HSE06 predicts that Co4Au5In (space group P4/mmm) (on the lattice of Co4Pt5In) (remark: doubtful: it relaxed to a cell whose proportions differ from the given one's by over 8%) has a N(E) within ~0.2 eV of EF of 0.357 states/eV per atom, a spin polarisation near the Fermi level of -36.70 % and a maximum local spin moment of 2.345 Bohr magnetons.